Calculated properties

trigonal Rb2TeO3 (space group P321) by DD-r²SCANH => calculated band gap 6.5 eV
cubic Na2TaBiO6 (sodium tantalum bismuth oxide) (space group Fm-3m) by DSH => calculated band gap 3.4 eV
MAX-phase Ta2GaC, +1.2% biaxial strain in the (0001) plane by MS-PBEl => calculated band gap 0.0 eV
eta-AuSn4 (space group Ccce), +3% uniaxial strain along [100] by HSE06 hybrid DFT => calculated band gap 0.0 eV
TaMnCoAl (space group F-43m), at 1.5 GPa by HSE06 hybrid DFT => calculated band gap 1.5 eV
hexagonal Ba3B2Sn3O12 (space group P-62m), on the lattice of Ba3B2Ti3O12 by HSE06 hybrid DFT => calculated band gap 5.3 eV
rhombohedral Hf2SbS (space group R3m) by optB86b-vdW => calculated band gap 0.0 eV
BaSrZnO2Br2 (space group Cm) by r²SCAN+D4 => calculated band gap 4.3 eV
rhombohedral NaLaS2 (sodium lanthanum sulfide) (space group R-3m) by r²SCAN0 => calculated band gap 4.3 eV
tetragonal MgCu2GeSe4 (space group I-42m) by MVS => calculated band gap 1.0 eV
orthorhombic NbVMo2Se8 (niobium vanadium molybdenum selenide) (space group Pmm2) by HSE06+D3(BJ) => calculated band gap 0.0 eV
Sr2GeO4 (space group P21/m) by RS-DDH => calculated band gap 6.8 eV
monoclinic Al2Cu2S2TeSe (space group Cm), on the lattice of Sc2Cu2S2TeSe by r²SCAN+SOC => calculated band gap 0.8 eV
cubic Zr6In2N (zirconium indium nitride) (space group Fm-3m) by rev-vdW-DF2 => calculated band gap 0.0 eV
L12 Pt3In (space group Pm-3m), +1.6% biaxial strain in the (111) plane by DFT-LDA => calculated band gap 0.0 eV; vs experiment: unstrained Pt3In (Cu3Au type, Pm-3m): band gap 0 eV (a metal, no gap)
tetragonal SiC (space group P4_2/mnm), -2% uniaxial strain along [100] by HSE06 hybrid DFT => calculated band gap 3.0 eV; vs experiment: unstrained SiC (4H, P63mc): band gap 3.26 eV (300 K)
tetragonal VSb2 (vanadium antimonide) (space group I4/mcm), on the lattice of FeSb2 by r2SCAN meta-GGA => calculated band gap 0.0 eV
trigonal TaWSi2C4 (space group P3m1) by HISS+SOC => calculated band gap 0.0 eV
tetragonal Cs2SbOCl5 (space group I4mm) by DFT (PBEsol) => calculated band gap 1.3 eV
monoclinic La2Zr2O7 (lanthanum zirconium oxide) (space group C2/m) by DFT (PBEsol) => calculated band gap 4.1 eV
In4NPAs2 (space group P-4m2) by DFT-LDA => calculated band gap 0.0 eV
monoclinic Pt-Co-Pd compound PtCo4Pd (space group P2/m) by HSE06 hybrid DFT => calculated band gap 0.0 eV
trigonal ScCu2AlO4 (scandium copper aluminum oxide) (space group P-3m1) by DFT-LDA => calculated band gap 1.9 eV
SrO2 (space group C2/c), -1.5% biaxial strain in the (001) plane by r2SCAN meta-GGA => calculated band gap 3.4 eV
AgAlS2 (space group P3m1), +1.5% biaxial strain in the (11-20) plane, other dimensions held by AM05 => calculated band gap 1.7 eV; vs experiment: unstrained AgAlS2 (chalcopyrite, I-42d): band gap 3.13 eV
VRu2 (space group Immm) by HSE06 hybrid DFT => calculated band gap 0.0 eV
monoclinic CsRbP2F8 (space group C2), on the lattice of CsRbAs2F8 by PBE0 => calculated band gap 6.9 eV
orthorhombic Ge3Sn2C3 (space group Fmm2) by HSE06 hybrid DFT => calculated band gap 0.4 eV
monoclinic ScInAu2O6 (scandium indium gold oxide) (space group P2/m) by HSE06 hybrid DFT => calculated band gap 2.1 eV
TaNbMo6 (space group P4/mmm) by BEEF-vdW => calculated band gap 0.0 eV
trigonal CsTlHfF6 (cesium thallium hafnium fluoride) (space group P312) by HSEsol => calculated band gap 6.3 eV
orthorhombic SrAg2Te2 (strontium silver telluride) (space group Fmmm) by HSE06 hybrid DFT => calculated band gap 1.3 eV